Simulation summary

formula	space group	case	method	remark	result
AlGaIn2SSe3	P3m1	1 + 1 superlattice	rVV10	-	m_e* 0.11 m₀
SiGeS4	Pbcm	2 + 2 superlattice	r²SCAN+D3(BJ)	-	heat of formation -0.63 eV atom⁻¹
InS	-	nanosheet, two layers, turned 180°, S over In	PBE+D3(BJ)	-	bilayer binding energy 0.285 J m⁻²
AlAsGaSb	Pm	3 + 3 superlattice	LAK	doubtful: it includes the strain energy of another functional's geometry	heat of formation -0.36 eV atom⁻¹
TaNbC	P3m1	-	revPBE	-	atomic volume 14.2 Å³ per atom
CdCl2	-	nanosheet	HSE06	-	calculated lowest direct bandgap 5.121 eV
Ca3La3Pb2	R-3m	2 + 2 superlattice	AM05	-	density of states within about 0.4 eV of the Fermi energy 0.832 states/eV per atom
Al2As2BiIn	P3m1	-	r2SCAN	-	atomic volume 27.5 Å³ per atom
cubic Laves phase Fe2Hf	-	-	MACE-MPA-0 (machine-learned potential)	-	atomic volume 14.3 Å³ per atom
SSeZr	-	nanosheet, two layers, turned 180°, S over Zr	LDA	doubtful	ionization potential (IP) 5.94 eV
Pd2CoNiSi4	P4mm	1 + 1 superlattice	PBEsol	-	density of states within about 0.4 eV of the Fermi energy 0.305 states/eV per atom
AsMgPV	P-6m2	2 + 2 superlattice	PBE	-	mass per unit volume 4.388 g/cm3; ⟨d_NN⟩ 2.522 Å; lattice parameter a 3.468 Å; lattice parameter c 13.17 Å; mean separation ⟨d⟩ between arsenic and its 7 closest neighbors 2.713 Å; mean separation ⟨d⟩ between phosphorus and its 7 closest neighbors 2.576 Å